## decomposition of surface-bound O3 to surface-bound O2 and oxygen adatom on Ir(111)
rev-vdW-DF2 results
remark: not checked against measurements
ΔE_rxn (species adsorbed separately): -2.21 eV

## a free-standing (110) film of 8 cation layers cut from polar orthorhombic (Pca21) HfO2, polar axis c, with 1 × (O replaced by NH) on each face per 36 Å² cell
r2SCAN+rVV10 results
remark: not checked against measurements
polar displacement ratio u_mid/u_bulk (mid-film component along u_bulk): 97 %
modulus of the in-plane polar displacement uIP (cations relative to anions, slab centre): 0.279 Å
magnitude of the out-of-plane cation–anion polar displacement at the film center: 0.000 Å

## clean Rh(111) surface, C atom (bonded to 2 H and 2 C) of intact adsorbed EtCOOH, coverage 1.01 per nm²
r2SCAN on r2SCAN+rVV10 geometries results
initial-state Bader charge of C (no core hole): 0.11 e

## gaseous SbO2F, name: fluorodioxoantimony
ωB97M-V//ωB97X-D3(BJ) results
positive-ion energy change on relaxing from the neutral's geometry: -0.48 eV
E(anion, optimized) − E(anion, neutral geometry): -1.38 eV

## clean Ru(0001) surface, reaction Ru(EtCp)(dmpd) → C14H19Ru* + H* (by C-H scission; Ru(EtCp)(dmpd) = (2,4-dimethylpentadienyl)(ethylcyclopentadienyl)ruthenium) at a full inhibitor layer of acetic acid (bound by AcOH → C2H3O2* + ½ H2; 7.6 per nm²), less one molecule per cell,, 1.57 nm² cell, gas at 10 Pa
transition-state theory on optB88-vdW//r2SCAN+rVV10 results
remark: not checked against measurements; with estimated vibrations
Arrhenius activation energy of the surface reaction starting from the adsorbed state at 250 °C: 1.58 eV
log10 k_fwd (k_fwd in s⁻¹, adsorbed reactant) at 250 °C: -1.2
log10 of the reactive sticking coefficient at 250 °C: -14.3

## isolated Ru adatom on W(211)
GGA-PBEsol results
remark: the same calculation in r2SCAN+rVV10 missed its lab check on barriers
lowest hopping diffusion barrier: 0.723 eV
Ea for hopping along the second-fastest diffusion direction: 2.028 eV
E_exch, barrier for swapping with a top-layer atom: 1.866 eV

## amorphous Ta2O5 with 4.7 OH/nm², reaction O-H* + MoCl5 → O-MoCl4* + HCl at a full inhibitor layer of butanethiol (bound by BuSH + OH* → C4H9S* + H2O; 3.1 per nm²), 1.27 nm² cell, gas at 10 Pa
transition-state theory on rev-vdW-DF2//r2SCAN+rVV10 results
remark: not checked against measurements; from a constrained structure, not a true saddle; one patch of a glass that a learned potential made; other bonds change too; the reference layer relaxed to a lower form; the slab has a lower form; with estimated vibrations
log10 of the site-normalised net rate (s⁻¹) at 250 °C, parallel reactions not considered: -1.7
log10 of the site-normalised net rate (s⁻¹) at 400 °C, parallel reactions not considered: -1.4
log10 of the site-normalised net rate (s⁻¹) at 550 °C, parallel reactions not considered: -1.1

## gas-phase reaction [ZnH(NEtMe)]2 → 2 ZnH(NEtMe)
ωB97M-V//PBE0-D3(BJ) results
remark: not checked against measurements; unsure, as CCSD(T) disagrees
dissociation enthalpy ΔH at 298 K: 140.1 kJ/mol
free energy change ΔG for the reaction at 298 K, 1 bar: 80 kJ/mol
free energy change ΔG for the reaction at 500 K, 1 bar: 38 kJ/mol
free energy change ΔG for the reaction at 700 K, 1 bar: -2 kJ/mol

## tetragonal molybdenum disilicide [I4/mmm], Ni diffusion via vacancies, on Si's site, paired with a vacancy of Si
RPBE on r2SCAN geometries results
remark: not checked against measurements; activation energies built on it missed their lab check
activation energy for migration within the (001) plane: 0.29 eV
upper limit on the migration energy for diffusion in all three dimensions: 2.00 eV
highest saddle-point energy for solute jumps, relative to the most stable solute–vacancy pair: 0.15 eV

## cubic silicon carbide [F-43m], glide on (111) with slip vector 1/2[1-10], in the shuffle set
LDA on r2SCAN geometries results
remark: not checked against measurements
unstable stacking-fault energy, also relaxed sideways: 3451 mJ/m²

## the gas-phase ion-pair formation e⁻ + C2F5I → CF2ICF2⁺ + F⁻ + e⁻, parent molecule: pentafluoroiodoethane
B2GP-PLYP-D3(BJ)//ωB97X-D3(BJ) results
remark: not checked against measurements
Eth (thermochemical, 0 K): 10.29 eV

## monoclinic IGZO [P2/m], substitutional N on the O site, Ga and Zn ordered in rows, charge +1, spin 1, on the O site with 2 Ga and 2 Zn at a mean 1.99 Å, about Cs symmetry, nucleus: In with 6 O at 2.15 to 2.25 Å, 3.12 Å from the atom with the most spin
HSE results
remark: this charge is never the stable one; the isotropic part lacks core polarization
A(¹¹⁵In) principal value (smallest in magnitude): -23.2 MHz
principal ¹¹⁵In hyperfine coupling constant of intermediate magnitude: -23.4 MHz
largest-magnitude principal value of the ¹¹⁵In hyperfine tensor: -23.8 MHz

## Mg/Ti co-doped rocksalt AlN with 8.33% Mg and 8.33% Ti on the cation sites, stress-free, one quasi-random Al40Mg4Ti4N48 cell
r2SCAN+rVV10 results
remark: not checked against measurements
lattice parameter a: 4.077 Å

## monoclinic ZrO2 [P21/c], Te on O's site, on the O site with 4 Zr neighbours at a mean 2.21 Å, net spin 0 μB at charge +6 and 1 μB at charge +5
DD-r2SCAN results
remark: it has rearranged away from the named sites; one charge is never the lowest (negative U); an unsure charge correction
configuration coordinate displacement ΔQ for the +6/+5 transition: 5.99 amu^½ Å
ΔR_max between charge states +6 and +5: 1.04 Å

## α-cristobalite SiO2(101) with 4.9 single silanols per nm², O atom (in Cl3HOTa; bonded to H and Ta; accepting an H bond from O) of the adsorbed product of the step O-TaCl4* + H2O → O-TaCl3(OH)* + HCl (earlier: TaCl5 binds at O-H and loses Cl as HCl), coverage 0.61 per nm²
r2SCAN on r2SCAN+rVV10 geometries results
remark: the product may have lower forms
initial-state Bader charge of O (no core hole): -1.20 e
Bader charge on O in the core-hole state, including the charge of the hole: -0.78 e
Bader electrons gained by the adsorbate upon core-hole creation (overestimates the charge transfer): 0.17

## phosphosilicate glass with one P to eight Si (modelled as Si32P4O74), reaction P-O + H2O → P-OH + H-O of one molecule with one P-O bond, at one 1.58 Å bond picked for a low transition state and for a low product, with the attacked P bonded to 4 O, and the leaving O to 1 P and 1 Si at an angle of 147° to the bond
r2SCAN on r2SCAN+rVV10 geometries results
remark: not checked against measurements; the glass is a bond-switching model
ΔE(free molecule + empty glass → pre-reaction complex): -0.37 eV

## reaction 2 Ni(tmeda)Cl2(g) + SiHCl3(g) + 3 H2(g) → Ni2Si(s) + 2 tmeda(g) + 7 HCl(g), tmeda: tetramethylethylenediamine
ωB97M(2) with measured sublimation enthalpies and rev-vdW-DF2's formation energy of the solid results
remark: the same calculation in ωB97M-V missed its lab check
ΔH_rxn(298 K): 3.47 eV

## amorphous 10:1:1 indium-gallium-zinc oxide, O atom (bonded to 2 In and 1 Zn; 3.11 Å from the defect) at interstitial H (charge +1; as a hydroxyl; nearest metals In at 2.5 Å, In at 2.7 Å, Zn at 2.7 Å, In at 2.9 Å and In at 3.1 Å)
r²SCAN results
remark: not checked against measurements; a learned potential made the glass; without the cell's charged background, about 0.2 eV higher per unit of positive charge; with the core hole its sign may differ
initial-state O 1s core-level binding energy shift relative to the O average in the defect-free film: 0.03 eV
initial-state O 1s core-level shift (CLS) from the same atom's binding energy in the pristine structure: 0.50 eV

## silicon-I, S on a lattice site paired with Sn on a lattice site, charge +2, atom: Sn with 3 Si at 2.53 Å and 1 S at 2.69 Å, part of the defect
r2SCAN ΔSCF results
remark: such values missed their lab check, which had only other elements; one k-point can split like atoms by about 0.3 eV; less sure, as charge may have moved towards the hole
Sn 3d BE shift referenced to the tin-on-silicon defect with charge 0: 1.36 eV
final-state component of the Sn 3d CLS (vs. Sn_Si with q = 0): 0.02 eV

## antipolar orthorhombic (Pbca) Hf0.5Zr0.5O2 with Mg on 3.12% of the cation sites and compensating vacancies on 1.56% of the O sites, clamped to the polar phase's (001) plane at -1% biaxial strain, in its own lowest orientation, one quasi-random Zr16Hf15MgO63 cell
r²SCAN results
remark: not checked against measurements
computed energy gap (counting any defect levels): 4.34 eV

## Mo-for-S substitution in a suspended 2H Janus MoSSe monolayer
HSE results
remark: such values missed their lab check
donor level (+/0) above Ev: 0.53 eV
donor ionization energy (+/0): 1.57 eV
absolute (+1/0) transition level (vacuum level = 0): -5.54 eV
acceptor ionization energy (0/−): 1.50 eV
acceptor level (0/−) below Ec: 0.61 eV
absolute (0/-1) transition level (vacuum level = 0): -4.57 eV

## gas-phase dissociative electron attachment e⁻ + Ga(SMe)3 → Ga(SMe)2 + SMe⁻
PBE0-D3(BJ)//ωB97X-D3(BJ) results
remark: not checked against measurements
Eth (thermochemical, 0 K): 1.58 eV

## gas-phase reaction BH2(iBu) → BH + isobutane
PBE0-D3(BJ) results
transition-state imaginary wavenumber (magnitude): 895 cm^-1
length of the B-H bond being cleaved at the first-order saddle point: 1.283 Å
length of the B-C bond being cleaved at the first-order saddle point: 2.053 Å
transition-state C-H bond length (bond being formed): 1.330 Å

## Ru(0001), with a full layer of H in fcc hollows versus amorphous SiO2 with 4.1 OH per nm², initial uptake of HfCl4 with no inhibitor, precursor at 10 Pa
transition-state theory on optB88-vdW//r2SCAN+rVV10 (no better than guessing on published processes) results
remark: r2SCAN+rVV10 missed its lab check on sticking probabilities; first steps on ideal surfaces, not a film's selectivity; one patch of a glass that a learned potential made; the limits are for a further step that takes 1 s or no time; the slab has a lower form; this approach missed its lab check on selectivity
lower limit of log10 of the uptake rate on H-covered Ru over that on SiO2 (150 °C): -17.9
lower limit of log10 of the uptake rate on H-covered Ru over that on SiO2 (250 °C): -17.7
lower limit of log10 of the uptake rate on H-covered Ru over that on SiO2 (350 °C): -17.5
upper limit of log10 of the uptake rate on H-covered Ru over that on SiO2 (150 °C): -12.7
upper limit of log10 of the uptake rate on H-covered Ru over that on SiO2 (250 °C): -11.1
upper limit of log10 of the uptake rate on H-covered Ru over that on SiO2 (350 °C): -10.0